Formula  System  Method  Remark  Transition-state energy relative to the separated reactants [eV]  Ea from the adsorbed state [eV]
amorphous SiO2 with 4.1×10¹⁴ OH/cm²  reaction [C2H2N3]* + Ru(EtCp)2 → EtCp* + [C2H2N3]Ru(EtCp) (Ru(EtCp)2 = bis(ethylcyclopentadienyl)ruthenium) at a full inhibitor layer of 1,2,4-triazole (bound by triazole + OH* → C2H2N3* + H2O; 3.4 per nm²), less one molecule per cell,, supercell area of 1.45 nm²  rev-vdW-DF2//r2SCAN+rVV10  not checked against measurements; a higher saddle may lie on the way; from a constrained structure, not a true saddle; one patch of a glass that a learned potential made; the slab has a lower form  2.69  3.54